Zr2IrAl3 (R-3m) / r2SCAN meta-GGA / optical dielectric constant (real part, 633 nm) -5.0 / imaginary permittivity ε″ at 633 nm 25
C13H9ClOS (P21) / r²SCAN+rVV10 / energy above the convex hull 230 meV/atom / cohesive energy 5.18 eV atom⁻¹ / theoretical density 1.54 g/cc
GaAl5 (P-3m1) / r2SCAN meta-GGA / N_4s(EF) of Ga in states/(eV·Ga atom) 0.14 / N_4p(EF) of Ga in states/(eV·Ga atom) 0.23 / N_3p(EF) of Al in states/(eV·Al atom) 0.24
Sc2Ni3Zn4 (Fmmm) / r2SCAN meta-GGA / interband part of Im ε(ω) at a photon energy of 0.5 eV 98 / interband part of Im ε(ω) at a photon energy of 0.75 eV 53 / interband part of Im ε(ω) at a photon energy of 1 eV 38 / interband part of Im ε(ω) at a photon energy of 1.25 eV 42 / interband part of Im ε(ω) at a photon energy of 1.5 eV 33 / interband part of Im ε(ω) at a photon energy of 2 eV 21
KIn2WF8 (C2/m) / r²SCAN+U / mean atomic volume 17.4 A^3/atom
BiTiSbO6 (P-31c) / r2SCAN meta-GGA / energy above the convex hull 27 meV/atom / cohesive energy 5.04 eV atom⁻¹ / theoretical density 6.70 g/cc / SOC-corrected formation energy -2.027 eV atom⁻¹
TaMoNi14 (P4/mmm) / r2SCAN meta-GGA / plasma energy ħω_p 2.55 eV / vF,rms 1.66 ×10⁵ m/s / ρ0λ product 16.7 ×10⁻¹⁶ Ω m² / minimum plasma energy ħω_p 1.83 eV / largest principal plasma frequency 2.85 eV / ρλ along the most favorable axis 14.2 ×10⁻¹⁶ Ω m²
Rb2PdSb2 (Cmcm) / r²SCAN+rVV10 / mean Bader effective charge QB of Rb 0.75 e / mean Bader effective charge QB of Pd -0.52 e / mean Bader effective charge QB of Sb -0.49 e
chromium phosphide (CrP) (Pnma) / r2SCAN meta-GGA / mean local plus induced spin moment per Cr atom 2.32 Bohr magnetons
CoRhAs6 (C2/m) / r2SCAN meta-GGA / K/G 1.41 / longitudinal elastic wave velocity (vl) 5.91 km/s / shear wave velocity 3.57 km/s / average sound velocity 3.95 km/s / TD 447 K / amorphous limit of the lattice thermal conductivity 1.0 W/m-K
Cu2InAlS4 (I-4) / r²SCAN shifted to the HSE06 gap / long-wavelength refractive index 2.50 / high-frequency relative permittivity 6.23 / index of refraction at 589 nm 2.80 / long-wavelength birefringence 0.014 / Δn at 589 nm 0.011 / optical absorption edge at 1 μm⁻¹ (direct transitions only) 2.12 eV
Cs3TlMg2Br8 (P-3m1) / r2SCAN meta-GGA / r²SCAN bandgap excluding SOC 4.54 eV
LaPtGa2Ge (I4mm) / r2SCAN meta-GGA / mean Bader basin volume V_Bader of La 22.1 Å^3 / mean Bader basin volume V_Bader of Pt 25.1 Å^3 / mean Bader basin volume V_Bader of Ga 16.1 Å^3 / mean Bader basin volume V_Bader of Ge 21.3 Å^3
K2Ce2S5 (Cmce) / r²SCAN+rVV10 / E_form -1.90 eV atom⁻¹
C8H18Cl4Si2 (P-1) / r2SCAN meta-GGA / r²SCAN bandgap excluding SOC 4.77 eV
Na2InUBr8 (P2/m) / r²SCAN+U / mean atomic volume 32.7 A^3/atom